Calculated properties

We ran DFT-r2SCAN on an O atom (bonded to 1 In and 2 Zn; 2.92 Å from the defect) at interstitial H (charge -1; as H on metal; nearest metals Ga at 1.6 Å, In at 2.2 Å, Zn at 3.5 Å, Zn at 3.8 Å and In at 4.0 Å) in amorphous InGaZnO4 of low density (4.75 g/cm³) (remark: not checked against measurements; a learned potential made the glass; usually not the lowest form at this charge; without the cell's charged background, about 0.2 eV higher per unit of positive charge; with the core hole its sign may differ) and found that its initial-state O 1s core-level binding energy shift relative to the O average in the defect-free film is -0.57 eV and its initial-state chemical shift of the O 1s XPS binding energy from the same atom's defect-free value is -0.18 eV.

When a free-standing (100) nanofilm (thickness 1.18 nm) of platinum (Fm$\bar{3}$m) (6-layer slab at 300 K, current in the [001] direction) is calculated with RPBE on rescaled PBEsol geometries (remark: not checked against measurements), the ballistic electrical conductance per unit transverse length is 22.9 G₀/nm, the ballistic electrical conductance divided by cross-section area is 1.48 ×10¹⁵ S/m², the ballistic conductance per unit area relative to bulk is 0.720 and the bulk-normalized conductivity (CRTA, same τ as bulk) is 0.517.

We ran HISS on W on Zr's site in monoclinic ZrO2 (P21/c) (net spin 1 μB at charge +1 and 2 μB at charge 0) (remark: such values missed their lab check) and found that its emission bandwidth at 0 K for electron capture by a center of charge +1 is 0.61 eV.

When the gas-phase dissociative ionization e⁻ + Sn(OMe) → Sn + OCH3⁺ (rearranged) + 2 e⁻ is calculated with r2SCAN-D4//ωB97X-D3(BJ) (remark: not checked against measurements; an atom's spin-orbit lowering may be too small), the thermodynamic energy threshold E$_{thr}$ at 0 K is 10.49 eV.

We ran HSE06-D3(BJ)//r2SCAN+rVV10 on the reaction Hf(MeCp)2Me(OMe) → Hf(MeCp)2(OMe)* + Me* (Hf(MeCp)2Me(OMe) = methoxo(methyl)bis(methylcyclopentadienyl)hafnium) on Cu$_{2}$O(100) with 5.6×10¹⁴ cm⁻² bridging OH (copper native oxide model) (1.43 nm² supercell) (remark: not checked against measurements) and found that its energy of the adsorbed products relative to the separated reactants is -1.52 eV.

When L12 Al3Lu (Pm-3m) (r2SCAN structure) is calculated with LAK + Boltzmann transport with a constant mean free path (remark: the same calculation in r2SCAN missed its lab check), the Hall carrier concentration n$_{H}$ at 295 K (from the magnitude of the mean R$_{H}$) is 10.8 ×10²² cm⁻³ and the μ$_{H}$(295 K) per nm of mean free path is 0.435 cm²/Vs.

We ran r2SCAN+rVV10//rev-vdW-DF2 on CH$_{3}$CNCH adsorbed on the Ir(111) surface (remark: the same calculation in rev-vdW-DF2 missed its lab check) and found that its formation energy (gas-phase references: CH$_{4}$, NH$_{3}$, H$_{2}$) is 3.41 eV.

We ran r2SCAN+SOC + Boltzmann transport with a constant mean free path on MgAuGa (P$\bar{6}$2m) (r²SCAN geometry) (remark: the same calculation in r2SCAN missed its lab check; the mean Hall coefficient's sign depends on the scattering that is assumed) and found that its low-field Hall coefficient R$_{0}$ for H ∥ a at T = 295 K is -0.039 ×10⁻¹⁰ m³/C, its 295 K low-field ordinary Hall coefficient (B along c, electrons negative, holes positive) is 2.45 ×10⁻¹⁰ m³/C and its directionally averaged low-field Hall coefficient R$_{0}$ at T = 295 K is 0.790 ×10⁻¹⁰ m³/C.

When a free-standing (110) slab of tetragonal (P42/nmc) HfO$_{2}$ with 6 cation layers (indices for (a, b, c) = (3.6, 3.6, 5.2) Å, 1 HCl(ads) per 26 Å² on each side) is calculated with HSE06 on r2SCAN+rVV10 geometries (remark: not checked against measurements), the ΔE$_{bulk}$ of the parent phase relative to the m-phase (P21/c) is 154.7 meV per cation.

We ran rev-vdW-DF2 on bond scission in CHC* yielding C2* + H* on Si-terminated HfSi(210) (axes chosen so that b < c < a) and found that its d$_{TS}$(C-H), breaking bond is 1.87 angstrom, its modulus of the imaginary harmonic frequency of the transition structure on a rigid slab is 676 cm^-1, its q$_{Bader}$(ads) at the TS is -2.09 e and its zero-point vibrational energy correction to the forward reaction barrier is -0.14 eV.

We ran DFT-r2SCAN on Si (Fd-3m) (under a constant hydrostatic pressure of 4 GPa, in tension along [100], other stresses relaxed, stress and strain counted from the hydrostatic state) (remark: not checked against measurements) and found that its tensile σ$_{ideal}$ (first true-stress peak) is 32.7 GPa and its ε$_{eng}$ at peak tensile stress is 25 %.

We ran optB88-vdW//rev-vdW-DF2 on SiH adlayer on the Co/Si-terminated CoSi$_{2}$(110) surface (surface cell area 1.21 nm²) (remark: not checked against measurements; at best metastable in rev-vdW-DF2) and found that its adlayer formation energy per adsorbate at 12.4/nm², with gaseous SiH$_{4}$ and H$_{2}$ as reference states is -0.38 eV, its adlayer formation energy per adsorbate at 13.2/nm², with gaseous SiH$_{4}$ and H$_{2}$ as reference states is -0.28 eV and its adlayer formation energy per adsorbate at 14.0/nm², with gaseous SiH$_{4}$ and H$_{2}$ as reference states is -0.21 eV.

When the gas-phase reaction WHF3 → WF2 + HF is calculated with transition-state theory on ωB97M-V//PBE0-D3(BJ) (remark: not checked against measurements), the log10 of the high-pressure-limit rate constant in s⁻¹ at 200 °C is -17.5, the log10 of the high-pressure-limit rate constant in s⁻¹ at 300 °C is -12.1 and the log10 of the high-pressure-limit rate constant in s⁻¹ at 400 °C is -8.3.

We ran rev-vdW-DF2//r2SCAN+rVV10 on the reaction Al(SCH3)3* → Al(SCH3)3(g) at the added Al atom (originally bonded to 5 F) on α-AlF$_{3}$(01$\bar{1}$2) with one extra AlF$_{3}$ formula unit (1.92 nm² surface cell) (remark: not checked against measurements) and found that its energy to desorb the etch product is 3.23 eV.

When a surface O atom (bonded to Si, and to Hf of the adsorbate; 0.1 Å above the adsorbate-free surface's top heavy atom) beside the adsorbed product of the step O-Hf(MeCp)2(OMe)* + H2O + H2O → O-Hf(MeCp)2(OH)* + MeOH + H2O (earlier: Hf(MeCp)2Me(OMe) binds at O-H and loses Me as CH4) on α-cristobalite SiO2(101) with 4.9 single silanols per nm² (coverage 0.61 per nm²) is calculated with r2SCAN on r2SCAN+rVV10 geometries (remark: the product may have lower forms), the atoms-in-molecules (AIM) charge on O in the ground state is -1.46 e and the final-state Bader charge of O, including the core-hole charge is -0.84 e.

We ran LAK on r2SCAN geometries on an O atom (bonded to 1 In, 1 Ga and 2 Zn; 3.55 Å from the defect) at interstitial H (charge +1; as a hydroxyl; nearest metals Ga at 2.3 Å, Zn at 2.4 Å, Ga at 2.7 Å, Zn at 2.9 Å and Ga at 3.6 Å) in amorphous In-Ga-Zn oxide (In:Ga:Zn = 1:1:2) (remark: such values missed their lab check; a learned potential made the glass) and found that its nuclear quadrupole coupling constant C_Q of ¹⁷O is -2.37 MHz.

When a free-standing (100) film of 6 cation layers cut from brookite (Pbca) TiO2 (indexed on a 9.2 × 5.4 × 5.1 Å cell, with 3 HF taken up on each face per 28 Å² cell) is calculated with PBEsol on r2SCAN+rVV10 geometries (remark: not checked against measurements; some molecules are loosely bound and turn easily; sensitive to the arrangement of H), the unsigned vacuum potential jump ΔV$_{vac}$ between opposite faces is 0.01 eV.

When the reaction Al-O + H2O → Al-OH + H-O of one molecule with one Al-O bond in Al$_{3}$O$_{3}$N in the amorphous state (at one 1.85 Å bond picked for a low transition state, with the attacked Al bonded to 4 O and 1 N, and the leaving O to 3 Al at angles of 132° and 139° to the bond, with the molecule beside it, before it reacts) is calculated with r2SCAN+rVV10 (remark: a learned potential made the glass; other bonds change too), the net charge on the attacked Al by Bader partitioning is 2.49 e, the Bader effective charge of the departing O atom is -1.65 e, the Bader charge on the O atom of the molecule is -1.36 e and the net atomic charge of the transferred H from Bader analysis is 0.66 e.

When Ru(EtCp)2 adsorbed on TiN(111), with a full layer of O in the places of the next N, and H on one O in three (undissociated, 0.62 molecules/nm²) is calculated with r2SCAN+rVV10 (remark: an idealized termination), the d$_{min}$(H_ads···Ti_surf), nonbonded is 2.83 angstrom, the largest change in Ru-C bond length on adsorption is 0.031 angstrom and the largest C-C bond length change, adsorbed minus free molecule is 0.010 angstrom.

We ran r2SCAN-D4//PBE0-D3(BJ) on the gas-phase reaction SnCl4(SMe2) → SnCl4 + Me2S (remark: not checked against measurements) and found that its bond strength as the dissociation enthalpy at T = 298 K is 53.2 kJ/mol.

We ran ωB97M-V//ωB97X-D3(BJ) on the product complex of the gas-phase ligand exchange TiCpCl3 + BH3 → TiHCpCl2 + BH2Cl (S = 0) (remark: not checked against measurements) and found that its ΔH(298 K) relative to separated reactants is -59.3 kJ/mol.

We ran DFT-HSE06 on near-interfacial O_i defect in an a-Al$_{2}$O$_{3}$/a-InGa$_{3}$Zn$_{2}$O$_{8}$ stack (on the a-Al$_{2}$O$_{3}$ side, 2.9 Å from interface 2, bonds: 2 O at charge +2, 3 Al at charge -2) (remark: one site in one model) and found that its net spin magnetic moment in charge state 0 is 0.00 μB, its distance from the O atom to its nearest bonded neighbour, O, charge state 0 is 1.459 angstrom and its IAO charge of the O atom, charge state 0 is -0.45 e.

We ran r2SCAN+rVV10//rev-vdW-DF2 on adsorbed H atom on H-precovered Mo(110), precoverage 9.1 × 10¹⁴ cm⁻² (surface cell area 1.75 nm²) (remark: the same calculation in rev-vdW-DF2 missed its lab check on clean surfaces) and found that its energy of formation from H$_{2}$(g) is -0.87 eV.

We ran DFT-HSE06 on the O$_\text{i}$–O$_\text{i}$ pair in β-gallium(III) oxide (charge -1, spin 1/2, about Ci symmetry, nucleus: O with 3 Ga at 1.84 to 1.96 Å, 2.52 Å from the atom with the most spin, mean of 2 alike) (remark: this charge is never the stable one) and found that its oxygen-17 hyperfine interaction tensor eigenvalue closest to zero is -4.81 MHz, its ¹⁷O A-tensor eigenvalue of intermediate magnitude is -5.04 MHz, its ¹⁷O principal hyperfine coupling constant (largest in magnitude) is -14.0 MHz and its core correction A$_{1c}$ to the ¹⁷O Fermi-contact hyperfine coupling is 2.00 MHz.